Calculated properties

A15 Mo3Ge, neutral molybdenum vacancy, Mo-rich / DFT-r2SCAN / formation energy: 1.92 eV
C2H5NaO6P2Zn (P21/c), sulfur-for-oxygen substitution, site 4e at 0.43 0.08 0.14 / r2SCAN+rVV10 with HSE06 band edges / zero phonon line (electron capture at charge +1): 5.73 eV / relaxation energy (electron capture at charge +1): 0.98 eV / mean phonon energy (electron capture at charge +1): 88 meV / lower bound on the Huang Rhys factor (electron capture at charge +1): 11.1 / classical barrier to nonradiative capture (electron capture at charge +1): 5.74 eV / emission peak if radiative (electron capture at charge +1): 4.75 eV